Computed values

(112̄0)-oriented Cd1 S2 Se1 Zn2 surface (R3m), 9.8 Å film | DFT (r2SCAN) | γ_surf 0.3 J/m^2
S3 Sb4 Se1 Te2 (Cm), Si_Sb center (next to 6 Te), 1 in 12 | optB88-vdW | substitutional energy 0.7 eV
Bi1 Cd2 O6 Y1 (R3), v_Cd[0] center (site 1 of 2), 40-atom cell | DFT (LDA) | calculated widest DOS gap near the Fermi level EF 1.075 eV | calculated gap between the highest occupied and lowest unoccupied levels 0.000 eV
N5 Ta1 Ti2 W2 (P3m1), v_Ta[0] center, 40-atom cell, from the pure elements | DFT (PBEsol) | E_f 2.5 eV
Cu2 Mg1 Pd1 Sc4 (R3̄m), Au_Pd center, 1 in 4 | DFT (PBEsol) | mean density of states in a window of roughly ±0.4 eV centred on EF 0.864 states/eV per atom
Ca1 Fe4 La3 O12 (Pm), v_O[0] center (site 1 of 8), 40-atom cell, from the pure elements | DFT (r2SCAN) | E_f 3.5 eV
(112̄0)-oriented C1 Mo1 Ti1 surface (R3m), 6.0 Å film | DFT (LDA) | work function Φ 3.7 eV
O3 Si1 Zn1 (Ibam), Ni_Si center, 1 in 8 | DFT (PBEsol) | substitutional energy 8.9 eV
Ru2 Sn1 U2 (P4/mbm), Bi_Sn center, 1 in 6 | r2SCAN+SOC | mean density of states in a window of roughly ±0.4 eV centred on EF 1.677 states/eV per atom
Mo4 Nb1 Ta2 W2 (C2/m) | SCAN+rVV10 | mean density of states in a window of roughly ±0.2 eV centred on EF 0.421 states/eV per atom
Au1 Ir3 Y4 (P4/mmm) | DFT (r2SCAN) | V/N 21 Å^3/atom
Ca1 O7 Ti2 Zr1 (C2), N_O center (site 3 of 4), 1 in 21 | DFT (PBEsol) | total spin moment per cell 1 μ_B | highest spin magnetic moment among all atomic sites 0.609 μ_B
Ag1 Ga2 Sc8 (C2/m), v_Ga[0] center, 33-atom cell, from the pure elements | DFT (r2SCAN) | E_f 2.0 eV
Ag1 Br2 I1 (C2/m) | DFT (r2SCAN) | length of lattice vector a 7.527 Å | cell parameter along the b axis 4.223 Å | lattice parameter c 8.021 Å | density ρ 5.147 g cm⁻³ | mean nearest-neighbor separation 2.770 Å | average bond length from I to its 2 closest atoms 2.740 Å
(110)-oriented antifluorite Mg₂C surface, 15.3 Å film | hybrid DFT (HSE06) | IP 4.3 eV
Ni1 P2 (Pnnm) | HSE12 | mean density of states in a window of roughly ±0.4 eV centred on EF 0.106 states/eV per atom